Computed values

We ran r2SCAN+rVV10 on a wurtzite Ga0.67Sc0.33N(0001) film sandwiched between Nb-terminated NbN(111) electrodes under short-circuit conditions (8 cation planes thick, ordered alloy with zigzag chains of the rarer cation, rock-salt NbN strained to fit the film, abrupt single-domain model, planes counted from the interface that the polarization points away from) (remark: not checked against measurements; the electrode is strained by up to 6.2%) and found that its out-of-plane polar cation–anion displacement in cation layer 1 is 0.58 Å, its out-of-plane polar cation–anion displacement in cation layer 2 is 0.58 Å, its out-of-plane polar cation–anion displacement in cation layer 3 is 0.58 Å, its out-of-plane polar cation–anion displacement in cation layer 4 is 0.57 Å, its out-of-plane polar cation–anion displacement in cation layer 5 is 0.57 Å and its out-of-plane polar cation–anion displacement in cation layer 6 is 0.59 Å.
We ran r2SCAN + Landauer transport on Si at the Σ5 (310)[001] symmetric tilt grain boundary in fcc Rh (substituting for Rh, 1.09 solute atoms per nm²) (remark: this method missed its lab check on pure metals' clean boundaries; may not be converged) and found that its increase in resistance-area product over the clean boundary is 0.010 fΩ m², its specific resistance is 0.535 fΩ m², its R̄ is 55.8 % and its conductance per area from the Landauer formula is 1.044 ×10¹⁵ S/m².
We ran DFT-PBEsol on C in Fd-3m (in tension along [221], other stresses relaxed) (remark: not checked against measurements) and found that its engineering strain corresponding to the ideal tensile strength is 13.9 %.
When an As atom occupying an O lattice site in periclase (MgO) (charge -1) is calculated with PBEsol (partly with r2SCAN force constants) + T-matrix (remark: not checked against measurements; the defect's scattering is probably a little low; a weak resonance can come from the cell's size), the phonon-scattering resonance frequency f_res is 4.5 THz.
When hcp Mg in P63/mmc is calculated with DFT-PBEsol (remark: not checked against measurements), the ballistic conductance per unit area across the (0001) plane is 0.792 ×10¹⁵ S/m², the ballistic conductance per unit area across the (10-10) plane is 0.766 ×10¹⁵ S/m², the ballistic conductance per unit area across the (11-20) plane is 0.777 ×10¹⁵ S/m², the ballistic conductance per unit area across the (10-11) plane is 0.788 ×10¹⁵ S/m² and the mean ballistic G/A, averaged over all planes is 0.796 ×10¹⁵ S/m².
When HCOO on F/Mo(110) at an F precoverage of 10.7 atoms/nm² (1.12 nm² cell) is calculated with r2SCAN+rVV10//rev-vdW-DF2 (remark: the same calculation in rev-vdW-DF2 missed its lab check on clean surfaces; the layer rearranges into a higher form than its reference, and a lower one may exist; the layer has a lower arrangement that the search missed), the E_form (ref. H2O(g), CH4(g), H2(g)) is 0.06 eV and the coverage-induced change in adsorption energy from the clean surface (positive if weaker) is 0.17 eV.
When an Al atom (bonded to 5 O at 1.85 to 1.92 Å; 0.8 Å into the amorphous Al2O3 from the interface) in a stack of a-Al2O3/ZnO(11-20) heterostructure is calculated with PBEsol ΔSCF on HSE06 geometries (remark: atoms' shifts narrowly missed their lab check; one small model of the interface; the frozen core made Al's shifts 12% off in test molecules), the core-level shift (CLS) of Al 2p from its mean binding energy at interior sites of the amorphous Al2O3 is 0.11 eV, the initial-state Al 2p core-level shift with respect to the average line position inside the a-Al2O3 is 0.30 eV and the Al 2p final-state shift vs. the mean BE inside the a-Al2O3 layer is -0.19 eV.
When L12 Al3Li ((110) top surface, current in that plane and perpendicular to [001], single crystal with fully diffuse surfaces) is calculated with r2SCAN + a Boltzmann size-effect model (remark: not checked against measurements; its bulk resistivity comes from a calculation that missed its lab check), the thin-film resistivity at 295 K and 5 nm thickness is 11.6 uOhm cm, the thin-film resistivity at 295 K and 10 nm thickness is 8.43 uOhm cm and the thin-film resistivity at 295 K and 20 nm thickness is 6.55 uOhm cm.
When the gas-phase reaction InF(OH)2 → In(OH)2 + F is calculated with a collision-limit estimate on CCSD(T)//PBE0-D3(BJ) (remark: not checked against measurements), the log10 k_∞ (s⁻¹), upper bound, 200 °C is -32.3, the log10 k_∞ (s⁻¹), upper bound, 300 °C is -23.7 and the log10 k_∞ (s⁻¹), upper bound, 400 °C is -17.7.
We ran HSE06 on r2SCAN geometries on an In atom (neighbours O at 2.08, 2.08, 2.11, 2.28, 2.37 and 2.60 Å; nearest metal Zn at 3.09 Å; 4.84 Å from the defect) at an O vacancy (charge +1; the missing O was bonded to 2 In and 1 Ga; nearest metals Ga at 1.8 Å, In at 2.0 Å, In at 2.9 Å, In at 3.3 Å and Zn at 3.3 Å) in amorphous InGaZnO_x (In/Ga/Zn molar ratio 3/1/1) (remark: a learned potential made the glass; this form is never the stable one in HSE06) and found that its s-like net spin within the atom's PAW radius is 0.004 electrons, its p-orbital spin population in the atom's PAW sphere is 0.001 electrons and its d-projected spin population within the atomic PAW sphere is 0.000 electrons.
We ran RPBE//r2SCAN+rVV10 on Si0.5Ge0.5(100)-(2×1), one H per dimer atom, with 1.6 H per nm² then replaced by I (1.23 nm² cell) (remark: one random arrangement of the alloy; r2SCAN+rVV10 missed its lab check on level shifts) and found that its change in the vacuum level from the unmodified surface, with potentials aligned deep in the slab is 0.50 eV.
We ran r2SCAN with half a core hole on an O atom (neighbours In at 2.08 Å (which has 5 O), Zn at 2.12 Å (5 O), Zn at 2.15 Å (4 O), In at 2.21 Å (5 O); 2.87 Å from the defect) at an O vacancy (charge +2; the missing O was bonded to 2 In and 2 Zn; nearest metals In at 1.6 Å, Zn at 2.8 Å, In at 2.8 Å, Zn at 3.2 Å and Zn at 3.2 Å) in amorphous indium zinc oxide with an atomic In:Zn ratio of 1:3 (1 eV broadening, energy scale calibrated to ZnO's measured peak) (remark: such values missed their lab check; a learned potential made the glass; includes a lasting rearrangement of the glass) and found that its O K-edge absorption threshold (taken at a cross-section of 0.25 Mb) is 530.91 eV, its normalized first moment of the O K-edge XAS spectrum over 528–548 eV is 538.16 eV, its energy position of peak 1 of 4 in the O K-edge X-ray absorption near-edge structure is 532.5 eV, its O K-edge XAS peak position (peak 2 of 4) is 535.0 eV, its E_peak (O K-edge absorption, peak 3 of 4) is 538.5 eV and its O K-edge XAS peak position (4th of 4 peaks) is 547.1 eV.
We ran PBEsol ΔSCF on r2SCAN+rVV10 geometries on a surface O atom (bonded to Si, and to Zr of the adsorbate; 0.3 Å below the adsorbate-free surface's top heavy atom) beside the adsorbed product of the step O-Zr(C5H5)(NMe2)2* + NH3 → O-Zr(C5H5)(NH2)(NMe2)* + HNMe2 (earlier: ZrCp(NMe2)3 binds at O-H and loses NMe2 as HNMe2) on α-cristobalite SiO2 (101) with silanol number α_OH = 4.9 nm⁻² (single silanols) (coverage 0.61 per nm²) (remark: its lab check passed, but had no case like this; the product may have lower forms) and found that its oxygen 1s ionisation energy referred to the adsorbate-free surface's vacuum level after calibration against a single measured line is 536.48 eV and its O 1s binding energy shift relative to the substrate peak is -1.46 eV.
We ran r2SCAN-D4//PBE0-D3(BJ) on the gas-phase reaction [Zn(acac)2]2 → 2 Zn(acac)2 (acac: acetylacetonato) (remark: not checked against measurements; the dimer is a loose pair) and found that its ΔH_diss at 298 K is 55.5 kJ mol⁻¹.
When NbNiP2 in Pnma (r2SCAN structure, axes b < a < c) is calculated with HSE06 + Boltzmann transport with a constant mean free path (remark: the same calculation in r2SCAN missed its lab check), the effective carrier density derived from the magnitude of the averaged Hall coefficient at 295 K is 1.18 ×10²² cm⁻³ and the 295 K Hall mobility per nm of MFP is 2.00 cm² V⁻¹ s⁻¹.
When a Rh atom occupying a Ga lattice site in wurtzite GaN in P63mc (charge +2, no free-carrier scattering, 1e20 defects/cm³) is calculated with PBEsol (partly with r2SCAN force constants) + T-matrix and Boltzmann transport (remark: the same calculation in r2SCAN missed its lab check on dopants that give free carriers; the defect's scattering is probably a little low; from a small supercell, whose images affect the defect strongly), the ⟨τ_ph-def⁻¹⟩ at 1 THz (IFC perturbation only) is 0.023 ns⁻¹, the ⟨τ_ph-def⁻¹⟩ at 1.5 THz (IFC perturbation only) is 0.14 ns⁻¹, the ⟨τ_ph-def⁻¹⟩ at 2 THz (IFC perturbation only) is 0.52 ns⁻¹, the ⟨τ_ph-def⁻¹⟩ at 3 THz (IFC perturbation only) is 5.8 ns⁻¹, the ⟨τ_ph-def⁻¹⟩ at 4 THz (IFC perturbation only) is 64 ns⁻¹ and the ⟨τ_ph-def⁻¹⟩ at 6 THz (IFC perturbation only) is 47 ns⁻¹.
We ran DFT-r2SCAN on the ISF lying in the (111) plane of AlAs in F-43m (with 2×10²⁰ free holes per cm³) and found that its dilatation normal to the fault plane is 0.035 Å.
When a C atom (bonded to 3 H and N; one of 8 alike) of gaseous tetrakis(dimethylamido)hafnium (Hf(NMe2)4) (isolated molecule) is calculated with RPBE ΔSCF on r2SCAN+rVV10 geometries (remark: its lab check passed, but lacked some of these elements), the vacuum-referenced C 1s core-level binding energy calibrated against one experimental peak is 290.78 eV and the C 1s core-level shift with respect to C bound to 4 H atoms in gaseous CH4 is -0.06 eV.
When the oxidative addition IrCl(CO)2(g) + HCl(g) → IrHCl2(CO)2(g) is calculated with PBE0-D3(BJ)//ωB97X-D3(BJ) (remark: the same calculation in ωB97M-V missed its lab check on activation energies), the ΔH‡ (298 K, singlet path, vs. separated reactants) is -32.8 kJ mol⁻¹.
We ran r2SCAN+rVV10 on Sc-substituted wurtzite GaN (16.7% cation-site substitution) ((0001) film at -3% biaxial strain, one quasi-random Ga40Sc8N48 cell, single domain) (remark: not checked against measurements) and found that its elastic tensor component C11 is 355 GPa, its elastic tensor component C12 is 173 GPa, its elastic tensor component C13 is 129 GPa, its elastic tensor component C33 is 382 GPa and its elastic tensor component C44 is 72 GPa.
When an O atom (bonded to 2 In and 1 Zn; 3.22 Å from the defect) at an O vacancy holding one H (charge +1; as H on metal; the missing O was bonded to 3 In; nearest metals In at 1.8 Å, In at 2.2 Å, In at 2.3 Å, In at 3.2 Å and In at 3.6 Å) in amorphous InGaZnO_x (In/Ga/Zn molar ratio 10/1/1) is calculated with HSE06 on r2SCAN geometries (remark: such values missed their lab check; a learned potential made the glass), the ¹⁷O NMR quadrupolar coupling parameter C_Q is 4.54 MHz.
We ran CCSD(T)//ωB97X-D3(BJ) on the gas-phase dissociative electron attachment e⁻ + InH2Et → InH2 + C2H5⁻ (remark: not checked against measurements) and found that its thermochemical reaction threshold ΔE(0 K) is 2.75 eV.
When the gas-phase ion-pair formation e⁻ + Mo(NtBu)2H → Mo(NtBu)2⁺ + H⁻ + e⁻ is calculated with r2SCAN-D4//ωB97X-D3(BJ) (remark: not checked against measurements), the thermochemical reaction threshold ΔE(0 K) is 8.53 eV.
When the reaction [C11H19O2]* + HfCp(NMe2)3 → NMe2* + [C11H19O2]Hf(C5H5)(NMe2)2* (HfCp(NMe2)3 = (cyclopentadienyl)tris(dimethylamido)hafnium) at a full inhibitor layer of 2,2,6,6-tetramethyl-3,5-heptanedione (enol) (bound by Hthd → C11H19O2* + ½ H2; 1.3 per nm²) on bare tungsten(110) (1.48 nm² cell, gas at 10 Pa) is calculated with transition-state theory on optB88-vdW//r2SCAN+rVV10 (remark: not checked against measurements; from a constrained structure, not a true saddle; with estimated vibrations), the log10 of the surface reaction rate constant relative to the adsorbed state, k in s⁻¹, T = 250 °C is -51.4.
When the H-containing Σ7 (0001) CSL twist boundary in hcp Ru (interstitial, 0.75 solute atoms per nm²) is calculated with LAK + Landauer transport (remark: the same calculation in r2SCAN missed its lab check on pure metals' clean boundaries; may not be converged), the increase in resistance-area product over the clean boundary is 0.002 fΩ m², the specific resistance is 0.636 fΩ m², the R̄ is 51.8 % and the conductance per area from the Landauer formula is 0.8157 ×10¹⁵ S/m².
When the polar Pca2₁ phase of HfO2 with 3.12 cat.% Y and 3.12 cat.% Nb (stress-free, one quasi-random Hf30YNbO64 cell, single domain, axis 1 the long one and 3 along the polarization as counted from fluorite) is calculated with DFT-r2SCAN (remark: not checked against measurements), the elastic tensor component C44 is 95 GPa, the elastic tensor component C55 is 90 GPa and the elastic tensor component C66 is 133 GPa.
We ran optB86b-vdW on bilayer α-In2Se3 (tetrahedral sides facing each other) sliding from AcBbA BcCaB to AcBbA CaAbC stacking (at +1% biaxial strain, sites lettered from the bottom, anions in capitals) (remark: not checked against measurements; a layer's own planes slip at some shifts, so it may keep its form only by symmetry; sensitive to the choice of valence shells) and found that its shear domain-wall energy per unit length in the FK model is 0.657 eV/nm, its formation energy of a tensile domain wall within the FK model is 1.179 eV/nm and its FK-model width of a tensile domain boundary is 5.93 nm.
When an In atom (bonded to 6 O; 3.91 Å from the defect) at an O vacancy (charge 0; the missing O was bonded to 2 In and 1 Zn; nearest metals In at 1.7 Å, Zn at 1.7 Å, In at 1.8 Å, Zn at 3.4 Å and Zn at 3.5 Å) in amorphous indium zinc oxide with an atomic In:Zn ratio of 1:1 is calculated with LAK on r2SCAN geometries (remark: such values missed their lab check, which had only other elements; a learned potential made the glass), the ¹¹⁵In NMR quadrupolar coupling parameter C_Q is -157 MHz.
When one NH3 molecule in borophosphosilicate glass with three B and two P to 14 Si (modelled as Si28B6P4O75) (at one cell's bottleneck, in a ring of 5 Si, 1 B, 1 P and 7 O atoms, centred 2.14 Å from the nearest atom of the undisturbed glass, closest contact H to O 2.12 Å) is calculated with r2SCAN+rVV10 (remark: the glass is a bond-switching model; a lower path may be missing), the jump distance is 2.9 Å, the largest net host-atom displacement for the hop across the barrier is 0.6 Å, the hopping barrier for that one jump from its shallower minimum, using coarser settings is 0.84 eV and the diffusion barrier of that individual hop from its more stable site, with coarser settings is 1.14 eV.
We ran a collision-limit estimate on r2SCAN-D4//PBE0-D3(BJ) on the gas-phase reaction Sc(dmae)3 → Sc(dmae)2 + dmae (dmae: 2-dimethylaminoethoxo) (remark: not checked against measurements; the functionals disagree widely) and found that its log10 k_∞ (s⁻¹), upper bound, 200 °C is -31.1, its log10 k_∞ (s⁻¹), upper bound, 300 °C is -21.9 and its log10 k_∞ (s⁻¹), upper bound, 400 °C is -15.4.
When RuO4 adsorbed on a full inhibitor layer of acetylacetone (enol) (bound by Hacac + NH2* → C5H7O2* + NH3; 3.4 per nm²) on a-Si3N4 with 4.3 NH2/nm² and 4.3 NH/nm² (1.16 nm² cell) is calculated with HSE06-D3(BJ)//r2SCAN+rVV10 (remark: not checked against measurements; one patch of a glass that a learned potential made; the slab has a lower form), the molecular E_ads, negative for exothermic adsorption is -0.40 eV.
When the etch step (*Si)2SiF2 + HCl(g) → (*Si)SiClF2 + *SiH (HCl breaking the Si-Si back bond; once the site has reacted with 1 HF) on Si(100)-(2×1) passivated with one H per dimer atom (two per dimer) (1.18 nm² cell) is calculated with ωB97M-V//r2SCAN+rVV10 (remark: not checked against measurements), the binding energy of the reactant on the surface before reaction (negative if bound) is -0.21 eV and the energy of the product relative to the separated reactants is -0.83 eV.